Within DFT (r2SCAN), CoB2SnO6 (space group R-3) is found to have an enthalpy of formation of -2.14 eV atom⁻¹. Within DFT (PBEsol), SnGeBi4Se8 (space group R3m, rhombohedral) is found to have an enthalpy of formation of -0.26 eV atom⁻¹. Ca5Au4Ga (space group P4/mmm, tetragonal) was studied in SevenNet-0 (machine-learned potential), where its enthalpy of formation equals -0.75 eV atom⁻¹. Within vdW-DF2, copper niobium selenide (space group I-42m, tetragonal) is found to have an enthalpy of formation of -0.44 eV atom⁻¹.